Computed values

Within r2SCAN+rVV10, the (001) surface of AgCuPSe4 (I-4) (ending in P over 2 Se) is found to have a work function of 5.49 eV. Cr4InMgSe8 (100) (F-43m) (top layer In, then 2 Se) was studied in r2SCAN meta-GGA, where its work function equals 4.37 eV. The (100) surface of Y5Ir2 (C2/c) (ending in Y over Ir) was studied in r2SCAN meta-GGA, where its work function equals 2.81 eV. Os4PrB4 (100) (P4_2/n) (top layer B, then B and Os) was studied in r2SCAN meta-GGA, where its work function equals 5.09 eV.